We ran r2SCAN meta-GGA on CaZn(CO3)2 (space group R-3) (at 600 K) and found that its κph ∥ a is 2.5 W/(m·K), its lattice contribution to the b-axis thermal conductivity is 2.5 W/(m·K) and its phonon thermal conductivity parallel to c is 2.1 W/(m·K).

When the actinium zirconium oxide Ac2Zr2O7 (space group Fd-3m) (at 300 K) is calculated with r2SCAN meta-GGA, the κph is 2.9 W/(m·K), the kL (no isotope scattering) is 2.9 W/(m·K), the phonon thermal conductivity κph in grains of size 100 nm is 2.2 W/(m·K), the phononic thermal diffusivity is 1.3 mm²/s, the CV/V is 2.24 MJ/(m³ K) and the anharmonic phonon linewidth as a percentage of phonon frequency (weighted by heat capacity) is 3.3.

We ran r2SCAN meta-GGA on CaLi2GeO4 (space group I-42m) (at 300 K) and found that its κph ∥ a is 8.6 W/(m·K), its lattice contribution to the b-axis thermal conductivity is 8.6 W/(m·K) and its phonon thermal conductivity parallel to c is 5.5 W/(m·K).

We ran r2SCAN+U on BiCoO5As (space group P-1) (at 600 K) and found that its κph ∥ a is 1.9 W/(m·K), its lattice contribution to the b-axis thermal conductivity is 1.6 W/(m·K) and its phonon thermal conductivity parallel to c is 2.0 W/(m·K).